Simulation summary

We ran r2SCAN on wurtzite GaN co-doped with Zn (33.3% of cation sites) and Ta (16.7% of cation sites) (cell relaxed to zero stress, single Ga₂₄Zn₁₆Ta₈N₄₈ SQS, all units switched together via the layered hexagonal phase) (remark: not checked against measurements) and found that its switching barrier is 220.4 meV per formula unit, its energy of the reversed state relative to the start, with the dopants left in place is -7.0 meV per formula unit and its spontaneous polarization (half the charge switched along c) is 120.9 μC/cm².
When the unimolecular decomposition of HfCl(OH)(g) to Hf(OH)(g) and Cl(g) is calculated with r2SCAN-D4//ωB97X-D3(BJ) (remark: not checked against measurements; the spin-orbit correction may lower a closed shell slightly too much), the bond dissociation energy at 0 K is 5.28 eV.
We ran r2SCAN+rVV10 on the reaction HF(g) → HF(surface, split or whole) on originally adsorbate-free Ge(100) with buckled dimer rows in p(2×2) order, with 3.1 HF nm⁻² added by adsorption (1.28 nm² slab cell) (remark: this method missed its lab check on metals) and found that its mean reaction energy (from zero up to this coverage) is -1.69 eV and its mean reaction energy (from 1.6 per nm² up to this coverage) is -1.70 eV.
When hydrogen in an interstitial position in hexagonal tantalum nitride (P-62m) (energetically preferred site, H with 4 Ta and 6 N neighbors, referenced to H₂ gas) is calculated with PBEsol on rescaled r2SCAN geometries (remark: not checked against measurements), the solution energy (without zero-point energy) is 0.78 eV and the solution energy (with zero-point energy from r2SCAN) is 0.89 eV.
When an O atom (bonded to 1 In, 1 Ga and 1 Zn at 1.84 to 2.25 Å) in amorphous In-Ga-Zn-O (In:Ga:Zn = 1:1:2) (quenched sample no. 4, free of defects) is calculated with r2SCAN with semicore states (remark: such values missed their lab check; a learned potential made the glass), the quadrupole coupling C_Q of ¹⁷O is 3.72 MHz.
We ran PBE0-D3(BJ)//ωB97X-D3(BJ) on the gas-phase dissociative electron attachment e⁻ + MnCp(OH) → MnCp + OH⁻ (remark: not checked against measurements) and found that its thermochemical threshold energy at 0 K is 2.45 eV.
We ran LDA on rescaled PBEsol geometries on the step along [001] on the (110) surface of Mo (Im-3m) (unreconstructed, one layer high, from the vicinal (310) surface with terraces 4.4 Å wide) (remark: the same calculation in r2SCAN+rVV10 missed its lab check) and found that its step formation energy per period is 663 meV and its step formation energy per length is 213.0 meV/Å.
When Mo on C's site in C (Fd-3m) (net spin 2 μB at charge 0 and 1 μB at charge -1) is calculated with HISS, the mass-weighted displacement ΔQ between the charge states (0/-1) is 0.18 amu^½ Å and the largest displacement of an atom between the charge states (0/-1) is 0.01 Å.
We ran RPBE//rev-vdW-DF2 on the surface reaction C₂H₅_ads → CH₃CH_ads + H_ads on TiN(100), N/Ti termination (remark: not checked against measurements) and found that its reaction energy (each species adsorbed separately) is 1.66 eV.
When a complex of a fluorine-for-oxygen substitution and a vacant oxygen site in monoclinic hafnium oxide (4-fold Hf-coordinated O site (mean distance 2.20 Å) and 3-fold Hf-coordinated O site (mean distance 2.08 Å), total magnetic moment 1 μB for q = 0 and 0 μB for q = -1) is calculated with r2SCAN (remark: the host also self-traps holes; such energies were too low in their lab check), the vertical emission energy if radiative (hole capture at charge -1) is 3.93 eV.
We ran rev-vdW-DF2//r2SCAN+rVV10 on the reaction O-H* + HfCl4 → O-HfCl3* + HCl at a full inhibitor layer of butylphosphonic acid (bound by BuPO3H2 + OH* → PC4H10O3* + H2O; 3.4 per nm²), less one molecule per cell, on amorphous MoO₃ with 4.1 OH/nm² (model of the native oxide on Mo) (in-plane cell area 1.46 nm²) (remark: not checked against measurements; from a constrained structure, not a true saddle; one patch of a glass that a learned potential made; the reference layer relaxed to a lower form) and found that its transition-state energy (relative to the separated reactants) is -0.56 eV, its activation barrier (from the adsorbed state) is 0.42 eV and its shift of the transition-state energy by the inhibitor (inhibited less uninhibited surface, each at its best site) is -0.07 eV.
When the gas-phase dipolar dissociation e⁻ + Mo(CO)₂(NH₃) → Mo(CO)(NH₃)⁻ + CO⁺ + e⁻ is calculated with ωB97M-V//ωB97X-D3(BJ) (remark: not checked against measurements; the double hybrid and the other functionals disagree; a ground state's spin is unsure; spin-contaminated), the thermochemical threshold energy at 0 K is 15.35 eV.
We ran HSE06 on r2SCAN geometries on a Zn atom (bonded to 4 O; 3.54 Å from the defect) at interstitial H (charge -1; as a hydroxyl; nearest metals Zn at 2.3 Å, In at 2.5 Å, In at 2.6 Å, In at 3.0 Å and Ga at 3.5 Å) in amorphous InGaZnO4 of low density (5.53 g/cm³) (remark: such values missed their lab check; a learned potential made the glass; metals trap two of the electrons, and in HSE06 such forms are almost never as stable as charge +1; includes a lasting rearrangement of the glass) and found that its quadrupole coupling C_Q of ⁶⁷Zn is 20.8 MHz.
We ran r2SCAN+rVV10 on the band of the symmetric N-H stretch of NH2 bonded to Si (2 modes per cell) at the reacting site after the step N-MoF5* + NH3 → N-MoF4(NH2)* + HF (earlier: MoF6 binds at N-H and loses F as HF; one surface proton had also moved) on β-Si3N4(0001) with 6.0 NH2 and 6.0 NH per nm² (1.5 nm² cell) (remark: not checked against measurements; the product may have lower forms) and found that its infrared intensity (per cell, field normal to the surface) is 7.7 km/mol.
We ran RPBE//rev-vdW-DF2 on the surface reaction SiH₃I_ads → SiH₃_ads + I_ads on CoSi(100), Co/Si termination (remark: not checked against measurements) and found that its reaction energy (each species adsorbed separately) is -0.07 eV.
We ran LC-ωPBE-D3(BJ)/SMD//B3LYP-D4 on the aqueous cleavage of the Si-N bond of Si(NH2)2-NH in the ring Si(NH2)2NH(SiH2NH)2 (a cluster model of silicon nitride) by water (+3 explicit H2O, pure H2O, associative) (remark: this method missed its lab check; ωB97M-V's Si-N barriers are far below those from measured etch rates) and found that its Gibbs energy barrier at 25 °C (largest rise from the reactants or any minimum reached first) is 75.6 kJ/mol and its log10 of the Eyring rate per bond in s⁻¹ (25 °C, in pure water) is -0.5.
We ran scalar-relativistic r2SCAN on an isolated neutral Ti–Sr atom pair (spin-polarized (unrestricted), lowest state found) and found that its expectation value of S² (0.6 Å apart) is 2.02, its expectation value of S² (0.7 Å apart) is 0.00, its expectation value of S² (0.8 Å apart) is 0.00, its expectation value of S² (0.9 Å apart) is 2.01, its expectation value of S² (1 Å apart) is 6.01 and its expectation value of S² (1.1 Å apart) is 6.01.
We ran rev-vdW-DF2 on Al(C₂H₅)₃(ads) → Al(C₂H₅)₂(ads) + C₂H₅(ads) on Al₃Sc(111) (Al/Sc termination, Al precoverage 16.4 nm⁻²) (slab cell with a surface area of 1.16 nm²) (remark: this method missed its lab check on clean surfaces' barriers) and found that its energy of the transition state relative to the gas-phase reactant is -1.20 eV and its energy of the transition state less that on the clean surface, both relative to the gas is 0.05 eV.
We ran HSE06+rVV10 on r2SCAN+rVV10 geometries on one Zn atom on free-standing monolayer GaSe with one Se vacancy in the upper face (remark: not checked against measurements; a trap on the path costs more to leave; from below, a trap on the path costs more to leave) and found that its barrier to pass through the sheet from where it lands (from above) is 1.28 eV and its barrier to pass through the sheet from where it lands (from below) is 1.13 eV.
When 2H-MoTe₂ (P63/mmc) containing 1.6×10²¹ cm⁻³ substitutional P_Te defects (6.25% of Te sites) (layered bulk crystal, periodic neutral dopants, pristine r2SCAN+rVV10 cell, no SOC) is calculated with LAK on r2SCAN+rVV10 geometries (remark: not checked against measurements; its carriers are neither clearly free nor bound), the shift of the conduction band edge on doping (aligned at the host's cores) is 0.088 eV, the spectral weight kept by the conduction band edge is 90 % and the share of the conduction band edge on P is 0.9 %.
We ran HSE06 on Ni on Si's site in 4H-SiC (P63mc) (on the hexagonal site of Si, net spin 2 μB at charge 0 and 3 μB at charge -1) (remark: such energies were too low in their lab check) and found that its vertical emission energy if radiative (electron capture at charge 0) is 2.03 eV, its vertical photoionization energy (electron release from charge -1) is 2.57 eV, its vertical emission energy if radiative (hole capture at charge -1) is 0.57 eV and its vertical photoionization energy (hole release from charge 0) is 1.12 eV.
When thermal ALD of PtSi on Si-terminated PtSi(011) (axes b < a < c) from Pt(MeCp)(CH3)3, then Si3H8 (doses: 10 Pa for 2 s then 100 Pa for 10 s, with 5 s purges) is calculated with a mean-field microkinetic model on optB88-vdW//rev-vdW-DF2 (worse than guessing on published processes) (remark: this model missed its lab check; growth from the precursor alone may be false; the model has no sink for the precursor's carbon, so any that stays limits growth; saturation is unsure, as dense layers rebuild the surface; no growth of PtSi, with solid C favoured; that may be false, as this functional puts deposition too far uphill; not yet steady), the net Pt growth per cycle (300 °C) is 0.00 atoms/nm², the net Si growth per cycle (300 °C) is 0.00 atoms/nm², the net Pt growth per cycle (400 °C) is 0.068 atoms/nm² and the net Si growth per cycle (400 °C) is 0.068 atoms/nm².
We ran r2SCAN on an O atom (bonded to 3 In and 1 Zn; 2.42 Å from the defect) at an O vacancy (charge +2; the missing O was bonded to 2 In and 2 Zn; nearest metals In at 2.2 Å, Zn at 2.3 Å, Zn at 2.4 Å, In at 2.5 Å and In at 3.4 Å) in amorphous In-Ga-Zn-O (In:Ga:Zn = 4:2:3) (remark: not checked against measurements; a learned potential made the glass; without the cell's charged background, about 0.2 eV higher per unit of positive charge; with the core hole its sign may differ) and found that its initial-state O 1s binding-energy shift (relative to its element's mean in the defect-free film) is 0.27 eV and its initial-state O 1s binding-energy shift (relative to the same atom without the defect) is 0.51 eV.
When the 180° domain wall on (10-10) in R3c LiTaO3 (the X wall, at +3% biaxial strain across the polar axis) is calculated with HSE06 on r2SCAN+rVV10 geometries (remark: not checked against measurements; the cell's two walls differ), the wall energy is 73.6 mJ/m² and the barrier for the whole wall to move one step is 5.6 mJ/m².